{"compound": "Bi₂Hf₆Si", "space_group": "P6̄2m, No. 189", "method": "r²SCAN", "real relative permittivity (n² − k²) at 633 nm": 9.7, "ε2 at 633 nm": 29}
{"compound": "SrAu₂SnSe₄ (strontium gold tin selenide)", "space_group": "I222, No. 23", "method": "r²SCAN with spin–orbit coupling", "SOC-induced valence-band spin splitting [meV]": 17, "spin-splitting parameter α of the valence band [eV Å]": 0.25, "SOC-induced conduction-band spin splitting [meV]": 0.00, "spin-splitting coefficient α for conduction electrons [eV Å]": 0.18}
{"compound": "CaRu₂Ge₂ (calcium ruthenium germanide)", "space_group": "Fddd, No. 70", "method": "r²SCAN", "perceptual lightness L*": 71, "a* coordinate in CIELAB color space": -1, "CIE 1976 b* coordinate": -3, "chroma C*": 3}
{"compound": "FeAl6", "space_group": "Cmcm", "method": "r²SCAN", "zz component of the Fe electric-field-gradient tensor in its principal axis system [×10²¹ V/m²]": 2.12, "(Vxx − Vyy)/Vzz at the Fe site": 0.10}